When Sr on Ga's site in beta-Ga2O3 in C2/m (charge +2, spin 3/2, on the Ga site with 6 O at a mean 2.00 Å, about Cs symmetry, nucleus: Sr with 7 O at 2.33 to 2.76 Å, part of the defect, 2.38 Å from the atom with the most spin) is calculated with DD-PBE0 on HSE06 geometries (remark: a lower, rearranged state exists; a state with opposed spins is lower; the ground state is unsure; the isotropic part lacks core polarization), the isotropic hyperfine interaction constant A_iso for ⁸⁷Sr is -3.47 MHz and the dipolar hyperfine coupling constant T of ⁸⁷Sr (A∥ = a_iso + 2T) is -1.49 MHz.
When a free-standing 0.43 nm diameter [111] nanowire of HfN in Fm-3m (10 atoms per repeat, as Hf5N5) is calculated with r²SCAN (remark: magnetic here, unlike the bulk, perhaps spuriously; not relaxed again in its lowest spin state; another spin state competes; a lower magnetic state may have been missed), the smeared DOS at EF (Fermi level inside the gap) is 0.0001 states/(eV atom).
When outward diffusive transport of Si at the mixed Al–Ru termination of RuAl(110) (1.3 Si atoms/nm², from its most stable site 2.15 to 4.3 Å deep to that on the surface) is calculated with RPBE on rescaled rev-vdW-DF2 geometries (remark: not checked against measurements; metastable, as a structure with a displaced host atom lies over 1 eV lower; the saddle leads to a state with a displaced host atom; not the effective barrier, as the route passes a lower minimum that would trap the atom), the ETS − EIS without zero-point energy is 0.10 eV.
We ran r2SCAN+rVV10//rev-vdW-DF2 on the reaction Ru(C6H6)(tmm)* → Ru(cyclo[CCHCHCHCHCH])(tmm)* + H* on Ru(0001) precovered with 10.1 H per nm² (1.59 nm² cell, tmm: trimethylenemethane) (remark: the same calculation in rev-vdW-DF2 missed its lab check on clean surfaces' barriers; the barrier may be too high, as the path starts above the reactants' lowest state; the search may have missed a lower arrangement of the layer) and found that its activation energy from the adsorbed reactant is 0.80 eV and its change in transition-state energy from the clean surface, with both energies relative to the gas is 0.33 eV.
We ran LAK on r2SCAN geometries on an O atom (neighbours Ga at 1.83 Å (which has 3 O), Zn at 1.99 Å (4 O), In at 2.18 Å (6 O); 3.35 Å from the defect) at an O vacancy with one H 3.2 Å away (charge 0; as H on metal; the missing O was bonded to 2 Ga and 1 Zn; the metals nearest to the vacant site are Ga at 1.8 Å, In at 1.9 Å, Zn at 1.9 Å, Ga at 3.2 Å and Ga at 3.3 Å) in In-Ga-Zn oxide (amorphous, 2:1:1 metal atomic ratio) (remark: a learned potential made the glass; this form is never the stable one in HSE06) and found that its s-projected atomic spin population (PAW sphere) is 0.005 electrons and its p-electron spin moment of the atom within its PAW sphere is 0.065 electrons.
We ran rev-vdW-DF2//r2SCAN+rVV10 on the reaction Cu* + CF3COOH(g) → Cu(CF3COO)* + H* (on O) at a top Cu atom (originally bonded to 1 O) on clean (111) surface of Cu₂O (1.24 nm² cell) (remark: not checked against measurements) and found that its reaction energy of ligand uptake is -1.48 eV.
When an O atom (neighbours Ga at 1.88 Å (which has 5 O), Ga at 1.91 Å (5 O), Ga at 1.95 Å (5 O)) in a-InGaO (In:Ga = 1:5) (defect-free, quenched sample 8, 1 eV broadening, energy scale calibrated to ZnO's measured peak) is calculated with r2SCAN with half a core hole (remark: not checked against measurements; a learned potential made the glass), the oxygen K-edge photoabsorption cross section at peak 1 of 3 is 1.04 Mb, the cross section at the 2nd of 3 maxima in the O K-edge NEXAFS is 0.92 Mb and the maximum cross-section of the 3rd of 3 peaks in the O K-edge absorption spectrum is 1.16 Mb.
When AlF* dissociation to Al* and F* on the Rh(100) surface is calculated with optB88-vdW//rev-vdW-DF2 (remark: this method puts whole depositions too far uphill), the ΔEr (each adsorbed species calculated separately) is 1.66 eV.